orthorhombic YCo2Al3 (Imma) by r2SCAN meta-GGA => net spin moment 0.45 μB/atom
monoclinic Ba5NiAu (C2/c) by r2SCAN meta-GGA => net spin moment 0.09 μB/atom
cubic Ra2MgPuO6 (Fm-3m) by r2SCAN+U => net spin moment 0.00 μB/atom
Ag3(PO4)2 (P-1) by r2SCAN meta-GGA => net spin moment 0.00 μB/atom
rhombohedral LaNb2Fe9 (R-3m) by r2SCAN meta-GGA => net spin moment 1.56 μB/atom
rhombohedral VPt2Al4 (R-3m) by r2SCAN meta-GGA => net spin moment 0.36 μB/atom
Li2Ba2Cd (Immm) by r2SCAN meta-GGA => net spin moment 0.02 μB/atom
NbNi4B2 (Cmmm) by r2SCAN meta-GGA => net spin moment 0.09 μB/atom
Zn2TiWO6 (R3) by r2SCAN+U => net spin moment 0.00 μB/atom
MgVPd6 (P4/mmm) by r2SCAN meta-GGA => net spin moment 0.00 μB/atom
NbSe2 (P-6m2) by r2SCAN+rVV10 => net spin moment 0.30 μB/atom
monoclinic MnAu2Cl8 (C2/c) by r2SCAN+U+rVV10 => net spin moment 0.00 μB/atom
CsNiPdF5 (Imma) by r2SCAN+U => net spin moment 0.00 μB/atom
orthorhombic Ti2Ag (Cmcm) by r2SCAN meta-GGA => net spin moment 0.00 μB/atom
tetragonal Sr2CaCu2O4Cl2 (I4/mmm) by r2SCAN+U => net spin moment 0.00 μB/atom
tetragonal Ag2MnSiSe4 (I-42m) by r2SCAN+rVV10 => net spin moment 0.00 μB/atom
monoclinic CdMn5Cl12 (C2/m) by r2SCAN+U+rVV10 => net spin moment 0.28 μB/atom
Y2MnC2 (C2/m) by r2SCAN meta-GGA => net spin moment 0.00 μB/atom
orthorhombic HfCuAl (Imma) by r2SCAN meta-GGA => net spin moment 0.31 μB/atom
tetragonal La2YCu (P4mm) by r2SCAN meta-GGA => net spin moment 0.00 μB/atom
Ca2GaIrO6 (C2/m) by r2SCAN meta-GGA => net spin moment 0.00 μB/atom
monoclinic Rb3Ca(AsO4)2 (C2/m) by r2SCAN meta-GGA => net spin moment 0.07 μB/atom
Ag4SnF10 (I4/m) by r2SCAN meta-GGA => net spin moment 0.13 μB/atom
monoclinic Ba3Sr3Ca8 (C2/m) by r2SCAN meta-GGA => net spin moment 0.06 μB/atom